* Ag₂InSn [Cmmm], under biaxial strain of -1% in the (010) plane: PBE (remark: doubtful) density of electronic states g(E) within roughly 0.2 eV on either side of the Fermi level 0.305 states/eV per atom
* GaAl [P3̄m1]: revPBE density of electronic states g(E) within roughly 0.2 eV on either side of the Fermi level 0.398 states/eV per atom
* Li₄Pt₂AgAl [R3̄m]: PBEsol density of electronic states g(E) within roughly 0.2 eV on either side of the Fermi level 0.270 states/eV per atom
* Hf₂TiTe₆ [P3̄m1]: rev-vdW-DF2 density of electronic states g(E) within roughly 0.2 eV on either side of the Fermi level 0.391 states/eV per atom